Calculated properties

ScSiTe3 (R-3)
functional: r2SCAN+rVV10
shear modulus: 18 GPa
Young's modulus: 43 GPa

cubic Ag₇O₁₂S (F4̄3m)
functional: r2SCAN
density: 6.57 g/cm³
cohesive energy: 3.25 eV/atom
states at Fermi level: 0.254 per eV per atom

monoclinic AuCuO₂ (P2₁/c), temperature: 600, bands: hse06, carriers: holes, doping: 19
functional: strained cells' levels (r2SCAN, without spin-orbit coupling)
holes' deformation potential: 3.8 eV

Ba2SiSb4 (Cm)
functional: r2SCAN
formation energy: -0.62 eV/atom

monoclinic In₂Cu₂Te₃I₂ (C2), temperature: 300
functional: r2SCAN+rVV10
lattice thermal conductivity in its best direction at 300 K by the Boltzmann equation in r2SCAN: 2.33 W/(m K)
mean lattice thermal conductivity with one isotope of each element at 300 K by the Boltzmann equation in r2SCAN: 2.00 W/(m K)
share of the heat-carrying phonons' scattering that is by four-phonon collisions at 300 K by the Boltzmann equation in r2SCAN: 13.0 %
free path beyond which half of the heat is carried at 300 K by the Boltzmann equation in r2SCAN: 66.6 nm
lattice thermal conductivity along a at 300 K by the Boltzmann equation in r2SCAN: 2.18 W/(m K)
lattice thermal conductivity along b at 300 K by the Boltzmann equation in r2SCAN: 1.74 W/(m K)

monoclinic Ir₃Pt₂Tl₂KTe₁₀ (C2/m)
functional: r2SCAN
shear modulus: 19 GPa
Young's modulus: 49 GPa

cubic ordered InSb₀.₂₅As₀.₇₅ (P4̄3m)
functional: r2SCAN+rVV10, Reuss's bound at 300 K
Reuss bulk modulus at 300 K by r2SCAN: 54.6 GPa

scheelite-type VPrO₄
functional: r2SCAN+U
formation energy: -3.15 eV/atom

hexagonal NiSmP (P6₃/mmc), (112̄8) surface, NSP calculation
functional: r2SCAN
work function: 3.38 eV

monoclinic GaAgSi₂P₄ (Pc)
functional: r2SCAN+rVV10
bulk modulus: 96 GPa

monoclinic Hf₂CaO₅ (P2₁/c)
functional: r2SCAN with independent particles and HSE06's gap, where absorption reaches 1 per μm
remark: 0.48 eV above the gap
photon energy at which absorption reaches 1 per μm: 5.88 eV

ZnAl2GeN4 (Pmn21)
functional: r2SCAN
density: 4.73 g/cm³
energy above competing phases: -3 meV/atom
cohesive energy: 4.95 eV/atom

trigonal ordered Sr₀.₅Ca₀.₅AgAs (P3̄m1), (101̄1) surface
functional: r2SCAN+rVV10
surface energy: 0.90 J/m2

rhombohedral AlScMg₁₂Li₂O₁₆ (R3̄m)
functional: r2SCAN
net magnetic moment: 0.00 μB/atom

hexagonal BeMg₂P₂ (P6₃/mmc)
functional: r2SCAN with independent particles and G0W0's gap, at 589 nm
birefringence at 589 nm, if that lies below the direct gap: 0.135
refractive index at 589 nm, if that lies below the direct gap: 2.71

monoclinic MoCsBr₄ (P2₁/c)
functional: HSE06
calculated least direct gap: 3.33 eV

tetragonal AcKS₂ (I4₁/amd)
functional: HSE06
calculated least direct gap: 3.50 eV
calculated band gap with spin-orbit coupling: 3.42 eV

tetragonal AlLiSiS₄ (I4̄)
functional: r2SCAN+rVV10
density: 2.16 g/cm³
energy above competing phases: 2 meV/atom
cohesive energy: 4.37 eV/atom

monoclinic In₂NiBa₆ (P2₁/c)
functional: r2SCAN
density: 4.41 g/cm³
energy above competing phases: 81 meV/atom
cohesive energy: 2.64 eV/atom
states at Fermi level: 0.61 per eV per atom

monoclinic Ir₂SrBa₂O₉ (Cm)
functional: HSE06
remark: the magnetic order is undecided
net magnetic moment: 0.00 μB/atom

hexagonal TcNbSi (P6̄2m)
functional: PBEsol
logarithmic mean energy of the phonons that couple: 20.2 meV
London penetration depth without defects: 97 nm
coherence length without defects: 11 nm
spread of the superconducting gap over the Fermi surface: 37 %
product of λ and the phonons' mean square energy: 536 meV²

CuCrSe2 (R3m)
functional: r2SCAN+rVV10
largest atomic moment: 2.93 μB
magnetisation: 0.00 T
lead of parallel spins over the best other order: -3 meV per magnetic atom

1T-SnSe₂ (P3̄m1)
functional: HSE06
calculated band gap: 1.00 eV
measured: band gap = 1.03 eV (CdI2 type, single crystal, 77 K, indirect, forbidden transitions, phonon energy ignored, optical absorption edge)

trigonal SeS (P3₂21)
functional: r2SCAN+D4
density: 3.49 g/cm³
energy above competing phases: 52 meV/atom
measured: SeS (phase not stated): density = 3.29 g/cm³

rhombohedral AlBeSr₂ (R3m)
functional: LDA
calculated band gap: 0.00 eV

Fe6WO12 (R-3)
functional: r2SCAN
formation energy: -1.75 eV/atom

hexagonal Mo₃W₄Te₆S₈ (P6̄)
functional: r2SCAN
electronic permittivity by r2SCAN: 12.44

LiZr3N4 (Pm-3m)
functional: r2SCAN
formation energy: -1.74 eV/atom

NaRhGeO4 (P21/m)
functional: r2SCAN
volume: 12.1 Å³/atom

orthorhombic Al₄ZnP₄S (Imm2), temperature: 300, grain: 20
functional: Boltzmann equation in PET-MAD, on a structure that the potential relaxed and DFT didn't
mean lattice thermal conductivity in grains of 20 nm at 300 K by the Boltzmann equation in a learned potential: 5.03 W/(m K)

Pr4TmPb3Ge (Cmc21)
functional: r2SCAN with the coupling to phonons
Sommerfeld coefficient γ in r2SCAN: 13.36 mJ/(mol K²)

hexagonal CoGd₆Te₂ (P6̄2m)
functional: r2SCAN
density: 8.45 g/cm³
energy above competing phases: 29 meV/atom
cohesive energy: 4.43 eV/atom
states at Fermi level: 0.83 per eV per atom